Simulation summary

1. MgZr<sub>3</sub>Ir<sub>4</sub> (space group R-3m): r2SCAN reflectance at a wavelength of 450 nm 43 %, reflectance at a wavelength of 550 nm 38 %, reflectance at a wavelength of 633 nm 46 %, reflectance at a wavelength of 650 nm 48 %
2. Sr<sub>2</sub>Sn<sub>3</sub> (space group P4/mbm): r2SCAN hyperbolic spectral bandwidth Δ(ħω) 0.00 eV, interband ε<sub>2</sub> averaged over 800–2500 nm 24
3. ScPuF<sub>6</sub> (space group Fm-3m): r2SCAN+U mean atomic volume 20 Å3/atom
4. RbOH·3H2O (space group P21/c): r2SCAN+rVV10 V<sub>zz</sub> at the Rb nucleus 2.68 ×10²¹ V/m², EFG asymmetry parameter η at the Rb site 0.83, absolute value of the nuclear quadrupole coupling constant of rubidium 8.66 MHz, highest NQR transition frequency for Rb 4.80 MHz
5. Ba4SrBi3O12 (space group C2/m): r2SCAN CIELAB lightness 51, a* 2, yellowness (b*) 13, C* value in CIELAB color space 13
6. (H3O)2KAlF6 (space group Pa-3): r2SCAN electron density-of-states effective mass 0.57 mₑ, CB effective density of states at room temperature 1.1e+19 cm⁻³, energy difference between the first and second conduction bands 1.87 eV, hole effective mass m<sub>h</sub>* 38 mₑ, hole DOS effective mass 34 mₑ, effective density of states at the valence band edge at room temperature 5e+21 cm⁻³
7. Sc<sub>4</sub>PdZn<sub>3</sub> (space group P4/mmm): r2SCAN modulus of rigidity (G) 47.5 GPa, Young's modulus of elasticity 121 GPa, Poisson's coefficient ν 0.28, density 5.47 g/cm^3, bulk modulus of elasticity 90.1 GPa, universal anisotropy index (5G_V/G<sub>R</sub> + K<sub>V</sub>/K<sub>R</sub> − 6) 0.77
8. Eu3TcO6 (space group R-3): r2SCAN ħω_p 0.32 eV, Fermi velocity v<sub>F</sub> (rms) 0.22 ×10⁵ m/s, resistivity–mean free path product (ρλ) 118 ×10⁻¹⁶ Ω m², plasma frequency along the direction where it is lowest 0.32 eV, highest plasma frequency ω<sub>p</sub> in any direction 0.33 eV, ρλ product along the best axis 116 ×10⁻¹⁶ Ω m²
9. TlCdTeCl (space group P3m1): r2SCAN+rVV10 V<sub>zz</sub> at the Tl nucleus -0.103 ×10²¹ V/m², EFG asymmetry parameter η at the Tl site 0.00, V<sub>zz</sub> at the Cd nucleus 3.31 ×10²¹ V/m², EFG asymmetry parameter η at the Cd site 0.00, V<sub>zz</sub> at the Te nucleus -15.9 ×10²¹ V/m², EFG asymmetry parameter η at the Te site 0.00
10. SrPdBi (space group Pnma): r2SCAN+rVV10 mean atomic volume 26 Å3/atom
11. Mn<sub>2</sub>FePt (space group I-4m2): r2SCAN D(E<sub>F</sub>) with spin-orbit interaction 0.52 per eV per atom, cohesive energy including spin-orbit coupling 4.38 eV per atom
12. V2O3F2 (space group P-1): HSE06 theoretical direct band gap 2.31 eV